According to r²SCAN, AsBeGaTe (I212121) has a formation energy per atom of -0.41 eV atom⁻¹.

According to r²SCAN, NiAg6Au17 (Immm) has a volume per atom of 17.2 Å³ per atom.

At the r²SCAN level, Co2GaGeSn (P3m1) shows a shear modulus of elasticity of 56.9 GPa and a modulus of elasticity of 150 GPa.

According to r²SCAN, Au4Nb7Pd4Pt12 (C2/m) has a net magnetic moment μ of 0.00 Bohr magnetons per atom.

According to HSE, O3PbTc (R-3c) has a calculated smallest direct band-gap energy Eg,dir of 2.59 eV.

According to r2SCAN+rVV10, Al7As6LiS2 (Pmc21) has a density ρ of 3.34 g/cm3, a decomposition energy ΔEd (compound minus competing phases) of 20 meV per atom and a cohesive energy of 4.08 eV atom⁻¹.

According to r²SCAN, Ag14Hg7O28RuSi6 (C2) (remark: the magnetic order is undecided) has a max. atomic moment of 0.41 μ_B, a saturation magnetic polarisation Js of 0.01 T, an abs((N_↑ − N_↓)/(N_↑ + N_↓)) at EF of 2 % and an energy by which FM order is favored over the best competing order of 0.0 meV per magnetic atom.

At the r²SCAN level, O3RhZn (C2/m) shows a formation energy per atom of -1.13 eV atom⁻¹.